r2SCAN meta-GGA run on Ag14AlSi (Amm2) finished: average Bader charge of Ag = -0.06 e, average Bader charge of Al = 1.04 e, average Bader charge of Si = -0.18 e